## H-terminated Si₀.₅Ge₀.₅(100)-(2×1) with one H per dimer atom, reaction Si-H* + Ti(OiPr)4 → Si-Ti(OiPr)3* + iPrOH (ligand exchange on a hydrogen-ended surface), 1.22 nm² simulation cell
rev-vdW-DF2//r2SCAN+rVV10 results
remark: not checked against measurements; one random arrangement of the alloy
adsorption energy of the reactant before it reacts (negative values mean binding): -0.77 eV
reaction energy after desorption of the gaseous product, relative to the separated reactants: 0.35 eV
reaction energy to the adsorbed product state, referenced to the separated reactants, before desorption: 0.00 eV
desorption energy of the gaseous product: 0.35 eV

## Cl/Ge(100)-(2×1) with Cl-Ge-Ge-Cl dimers, etch step (*Ge)2(*GeCl)GeCl + MeOH(g) → (*Ge)2(*GeCl)Ge(OCH3) + HCl(g) (MeOH replacing Cl), lateral cell size: 1.28 nm²
rev-vdW-DF2//r2SCAN+rVV10 results
remark: not checked against measurements
ΔE_ads prior to reaction (< 0 when bound): -0.37 eV
relative energy of the separated products (separated reactants = 0): 0.42 eV
E(adsorbed products) − E(separated reactants): 0.19 eV
desorption energy of the gas-phase product: 0.23 eV

## H-covered Si(111), reaction Si2H6(g) + H* → Si2H5* + H2(g) (exchange with a surface group; the molecule's Si atom gives one of its own H atoms to the leaving group, and takes the surface's) at a surface Si atom, 1.15 nm² cell
HSE06-D3(BJ)//r2SCAN+rVV10 with a CCSD(T) cluster correction results
remark: not checked against measurements
ΔE_ads of the pre-reaction complex (negative when bound): -0.29 eV
ΔE from infinitely separated reactants to infinitely separated products: -0.35 eV
ΔE_rxn from separated reactants to products still adsorbed on the surface: -0.40 eV
desorption energy of the gas-phase product: 0.05 eV

## HfO₂(1̄11) (monoclinic, fluorinated surface, 18.3 F/nm²), ligand transfer F* + HCOOH → HCOO* + HF, which hands HCOO to a top Hf atom (originally bonded to 5 F and 3 O), in-plane supercell area: 1.31 nm2
HSE06-D3(BJ)//r2SCAN+rVV10 results
remark: not checked against measurements; the starting site has a lower form; the surface is metastable, as it has a lower form
ΔE_ads before reaction (negative if bound): -1.25 eV
reaction energy to the adsorbed products, referenced to the separated reactants, excluding desorption: 0.12 eV
ΔE_rxn (separated reactants → separated products, lowest-energy surface configuration found): -0.40 eV

## F-terminated α-cristobalite SiO₂(101) (4.9 F nm⁻²), etch step (*O)SiF3 + CF4(g) → *OCF3 + SiF4(g) (CF4 breaking the last Si-O back bond; once the site has reacted with 2 HF), lateral cell size: 1.63 nm²
HSE06-D3(BJ)//r2SCAN+rVV10 results
remark: not checked against measurements
ΔE_ads prior to reaction (< 0 when bound): -0.09 eV
relative energy of the separated products (separated reactants = 0): 0.06 eV
E(adsorbed products) − E(separated reactants): -0.12 eV
desorption energy of the gas-phase product: 0.18 eV

## H-covered 4H-SiC(0001̄) surface with steps one bilayer high, reaction Al(CH3)3(g) + H* → Al(CH3)2* + CH4(g) (exchange with a surface group; the two bonds swap partners) at a surface Si atom at a step's edge, 2.62 nm² simulation cell
r2SCAN+rVV10 results
remark: not checked against measurements
adsorption energy of the reactant before it reacts (negative values mean binding): -0.72 eV
reaction energy after desorption of the gaseous product, relative to the separated reactants: -0.15 eV
reaction energy to the adsorbed product state, referenced to the separated reactants, before desorption: -0.30 eV
desorption energy of the gaseous product: 0.16 eV

## NH₂/NH-terminated β-Si₃N₄(0001) (6.0 NH₂/nm², 6.0 NH/nm²), etch step (*N)2(*NH)Si(OH) + HCOOH(g) → (*N)(*NH)Si(OCHO)(OH) + *NH (HCOOH breaking the Si-N back bond (to *N)), lateral cell size: 1.50 nm²
rev-vdW-DF2//r2SCAN+rVV10 results
remark: not checked against measurements
ΔE_ads prior to reaction (< 0 when bound): -0.66 eV
E(product) − E(separated reactants): 1.19 eV
reaction energy at the most favourable site found (product relative to separated reactants): 0.31 eV

## otherwise adsorbate-free Al₀.₅Ga₀.₅N(101̄0) surface, reaction NH3(g) + CH3* → NH2* + CH4(g) (exchange with a surface group; the molecule's H atom bonds to the surface group's C atom, and the rest of the molecule stays on the surface) at a surface Ga atom, H on an adjacent N, 1.27 nm² surface cell
HSE06-D3(BJ)//r2SCAN+rVV10 results
remark: not checked against measurements; one random arrangement of the alloy
adsorption energy of the reactant before it reacts (negative values mean binding): -1.60 eV
reaction energy after desorption of the gaseous product, relative to the separated reactants: -0.39 eV
reaction energy to the adsorbed product state, referenced to the separated reactants, before desorption: -0.70 eV
desorption energy of the gaseous product: 0.31 eV